Task: estimate the ωB97X-D3(BJ) result for the reactant complex of the gas-phase ligand exchange Ir(EtCp)(cod) + Al(CH3)3 → Ir(CH3)(cod) + Al(EtCp)(CH3)2 (singlet; cod: 1,5-cyclooctadiene).
Answer: d(Al–C) for the bond formed by the reaction 4.81 Å and Al-C Mayer bond order (bond formed by the reaction) 0.00

Q: What does ωB97X-D3(BJ) give for the transition state of the gas-phase ligand exchange SiCl(CH3)3 + AlH3 → SiHCl(CH3)2 + AlH2(CH3) (singlet path)?
A: The interatomic distance R(Al-C) of the incipient bond is 2.03 Å and the Mayer's bond order for the nascent aluminum-carbon bond is 0.73.

Q: What does ωB97X-D3(BJ) give for an intermediate of the gas-phase ligand exchange Mo(CH2CHCH2)Cp(CO)2 + Al(CH3)3 → Mo(CH2CHCH2)(CH3)(CO)2 + Al(CH3)2Cp (total spin 0, having both the existing and the new bonds)?
A: The d(Al–C) for the bond formed by the reaction is 2.09 Å and the Al-C Mayer bond order (bond formed by the reaction) is 0.90.

Q: What does ωB97X-D3(BJ) give for gaseous AlEt2 (name: diethylaluminium)?
A: The centre-to-ligand Al–C distance is 1.976 Å and the C–Al–C angle is 116 deg.

Q: What does ωB97X-D3(BJ) give for the bimolecular gas-phase exchange Al(CH3)2Cl + Al(C2H5)3 → Al(C2H5)(CH3)Cl + Al(C2H5)2(CH3)?
A: The length of the reacting Al–C bond in the first reactant is 1.94 Å, the Mayer bond order of the reacting Al-C bond in the first reactant is 1.10, the Hirshfeld charge q_Al in reactant 1 is 0.58 e, the Al–C bond length (reacting bond, second reactant) is 1.96 Å, the Mayer bond order of the reacting Al-C bond in the second reactant is 1.03 and the Hirshfeld atomic charge q(Al) in the second reactant is 0.57 e.

Q: What does ωB97X-D3(BJ) give for the reactant complex of the gas-phase ligand exchange Pt(MeCp)(CH3)3 + AlH3 → PtH(MeCp)(CH3)2 + AlH2(CH3) (singlet spin state)?
A: The d(Al–C) for the bond formed by the reaction is 3.41 Å and the Al-C Mayer bond order (bond formed by the reaction) is 0.00.

Task: estimate the ωB97X-D3(BJ) result for the reactant complex of the gas-phase ligand exchange Rh(CH2CHCH2)(CO)2 + Al(CH3)3 → Rh(CH3)(CO)2 + Al(CH2CHCH2)(CH3)2 (singlet).
Answer: d(Al–C) for the bond formed by the reaction 3.37 Å and Al-C Mayer bond order (bond formed by the reaction) 0.00

Task: estimate the ωB97X-D3(BJ) result for the reactant complex of the gas-phase ligand exchange MoH2Cp2 + AlH3 → MoH3Cp + AlH2Cp (singlet spin state).
Answer: d(Al–C) for the bond formed by the reaction 3.28 Å and Al-C Mayer bond order (bond formed by the reaction) 0.03

Task: estimate the ωB97X-D3(BJ) result for the gas-phase conversion of Al(C2H5)3 to Al(C2H5)2Cl via protonolysis by HCl with release of C2H6.
Answer: length of the reacting Al–C bond in the first reactant 1.96 Å, Mayer bond order of the reacting Al-C bond in the first reactant 1.03, Hirshfeld charge q_Al in reactant 1 0.57 e, H–Cl bond length (reacting bond, second reactant) 1.28 Å and Mayer bond order of the reacting H-Cl bond in the second reactant 0.99

Q: What does ωB97X-D3(BJ) give for the precursor complex in the gas-phase ligand metathesis of AlH(CH3)2 with AlCl3 giving AlH(CH3)Cl and Al(CH3)Cl2 (singlet spin state)?
A: The Al–C distance (bond broken in the reaction) is 1.94 Å, the aluminum-carbon bond order from Mayer analysis for the bond that the reaction breaks is 1.14, the Al–Cl distance (bond broken in the reaction) is 2.23 Å, the aluminum-chlorine bond order from Mayer analysis for the bond that the reaction breaks is 0.74, the d(Al–Cl) for the bond formed by the reaction is 2.33 Å and the Al-Cl Mayer bond order (bond formed by the reaction) is 0.56.

Q: What does PBE0-D3(BJ) give for gaseous Al(iPr-amd)(C2H5)2 (iPr-amd: N,N'-diisopropylacetamidinate)?
A: The Al–C distance, centre to ligand is 1.972 Å, the Al–N distance, centre to ligand is 1.941 Å, the Knizia IAO charge on the central Al atom is 1.09 e and the net Bader charge on the Al center is 2.37 e.

Task: estimate the ωB97X-D3(BJ) result for the gas-phase reaction Al(CH3CH(CH3)O)(CH3)2 + Si(NH2)4 → Al(NHSi(NH2)3)(CH3CH(CH3)O)(CH3) + CH4 (second reactant: a molecular model of an amino group; surface modeled: silicon nitride).
Answer: length of the reacting Al–C bond in the first reactant 1.95 Å, Mayer bond order of the reacting Al-C bond in the first reactant 1.08, Hirshfeld charge q_Al in reactant 1 0.61 e, H–N bond length (reacting bond, second reactant) 1.01 Å and Mayer bond order of the reacting H-N bond in the second reactant 0.95

Task: estimate the ωB97X-D3(BJ) result for the transition state of the gas-phase ligand exchange Ir(MeCp)(cod) + AlH3 → IrH(cod) + AlH2(MeCp) (singlet path, step 1 of 2; cod: 1,5-cyclooctadiene).
Answer: d(Al–C) for the bond formed by the reaction 2.28 Å and Al-C Mayer bond order (bond formed by the reaction) 0.43

Q: What does ωB97X-D3(BJ) give for the [Al(CH3)3···cyclo-(CH2SiH2CH2SiH2)]‡ transition state on the gas-phase pathway to Al(CH2SiH2CH2SiH2CH3)(CH3)2 (singlet path; second reactant: a molecular model of a carbosilane ring of two Si; surface modeled: a low-k organosilicate)?
A: The r_Al–C (breaking bond) is 2.09 Å, the Mayer bond order of the breaking Al–C bond is 0.60, the r_Si–C (breaking bond) is 2.17 Å, the Mayer bond order of the breaking Si–C bond is 0.55, the interatomic distance R(Al-C) of the incipient bond is 2.10 Å and the Mayer's bond order for the nascent aluminum-carbon bond is 0.56.

Q: What does ωB97X-D3(BJ) give for the reactant-complex minimum on the gas-phase potential energy surface for Al(CH3)3 + Si(NH2)4 → Al(NHSi(NH2)3)(CH3)2 + CH4 (singlet; second reactant: a molecular model of an amino group; surface modeled: silicon nitride)?
A: The Al–C distance (bond broken in the reaction) is 1.98 Å, the aluminum-carbon bond order from Mayer analysis for the bond that the reaction breaks is 1.04, the H–N distance (bond broken in the reaction) is 1.02 Å, the hydrogen-nitrogen bond order from Mayer analysis for the bond that the reaction breaks is 0.91, the d(Al–N) for the bond formed by the reaction is 2.07 Å and the Al-N Mayer bond order (bond formed by the reaction) is 0.51.

Task: estimate the ωB97X-D3(BJ) result for an intermediate formed when Rh(CH2CHCH2)3 undergoes gas-phase ligand exchange with Al(CH3)2Cl to yield Rh(CH2CHCH2)2Cl and Al(CH2CHCH2)(CH3)2 (total spin 0, having both the existing and the new bonds).
Answer: d(Al–C) for the bond formed by the reaction 2.04 Å and Al-C Mayer bond order (bond formed by the reaction) 0.83

Q: What does ωB97X-D3(BJ) give for gaseous AlMe2(hfac) (name: (hexafluoroacetylacetonato)dimethylaluminium)?
A: The centre-to-ligand Al–C distance is 1.944 Å, the centre-to-ligand Al–O distance is 1.879 Å, the C–Al–C angle is 126 deg, the C-Al-O bond angle is 108 deg and the O–Al–O angle is 92 deg.

Q: What does ωB97X-D3(BJ) give for the transition state (TS) of Al(CH3)3(g) + HOSiH2OSiH2OH(g) → Al(OSiH2OSiH2OH)(CH3)2(g) + CH4(g) (singlet path; second reactant: a molecular model of a pair of neighbouring silanols; surface modeled: silica)?
A: The r_Al–C (breaking bond) is 2.11 Å, the Mayer bond order of the breaking Al–C bond is 0.75, the r_H–O (breaking bond) is 1.10 Å, the Mayer bond order of the breaking H–O bond is 0.56, the interatomic distance R(Al-O) of the incipient bond is 1.96 Å and the Mayer's bond order for the nascent aluminum-oxygen bond is 0.48.

Task: estimate the ωB97X-D3(BJ) result for the gas-phase reaction Al(CH3CH(CH3)O)(CH3)2 + cyclo[OSiH2OSiH2OSiH2OSiH2] → Al(OSiH2OSiH2OSiH2OSiH2CH3)(CH3CH(CH3)O)(CH3) (second reactant: a molecular model of a siloxane ring of four Si; surface modeled: silica).
Answer: length of the reacting Al–C bond in the first reactant 1.95 Å, Mayer bond order of the reacting Al-C bond in the first reactant 1.08, Hirshfeld charge q_Al in reactant 1 0.61 e, Si–O bond length (reacting bond, second reactant) 1.63 Å, Mayer bond order of the reacting Si-O bond in the second reactant 1.12 and Hirshfeld stockholder charge on the Si atom where the second reactant reacts 0.5 e

Task: estimate the PBE0-D3(BJ) result for gaseous AlMe(NH2)2.
Answer: Al-C bond distance, center to ligand 1.948 Å, Al-N bond distance, center to ligand 1.773 Å, IAO net atomic charge on the central aluminum atom 1.24 e and net Bader charge on the Al center 2.40 e

Task: estimate the ωB97X-D3(BJ) result for an intermediate formed when Al(CH3)2Cl undergoes gas-phase ligand exchange with AlI3 to yield Al(CH3)ClI and Al(CH3)I2 (total spin 0, having both the existing and the new bonds).
Answer: d(Al–C) for the bond formed by the reaction 2.07 Å and Al-C Mayer bond order (bond formed by the reaction) 0.73

Q: What does ωB97X-D3(BJ) give for the encounter complex in the gas-phase protolytic reaction of Al(CH3)2Cl with N2H4 yielding Al(NH2NH)(CH3)Cl and CH4 (singlet spin state)?
A: The Al–C distance (bond broken in the reaction) is 1.96 Å, the aluminum-carbon bond order from Mayer analysis for the bond that the reaction breaks is 1.07, the H–N distance (bond broken in the reaction) is 1.02 Å, the hydrogen-nitrogen bond order from Mayer analysis for the bond that the reaction breaks is 0.94, the d(Al–N) for the bond formed by the reaction is 2.06 Å and the Al-N Mayer bond order (bond formed by the reaction) is 0.55.

Q: What does ωB97X-D3(BJ) give for gaseous AlMe2(NMe3)⁻ (singlet, anion of: dimethyl(trimethylamine)aluminium)?
A: The centre-to-ligand Al–C distance is 2.066 Å, the interatomic distance d(Al-N) is 2.578 Å, the C–Al–C angle is 99 deg, the smallest angle between Al–C and Al–N bonds at the same Al atom is 89 deg and the maximum C-Al-N angle is 90 deg.

Task: estimate the ωB97X-D3(BJ) result for gaseous Al(vinyl)3⁻ (doublet, anion of: trivinylaluminium).
Answer: centre-to-ligand Al–C distance 1.992 Å and C–Al–C angle 113 deg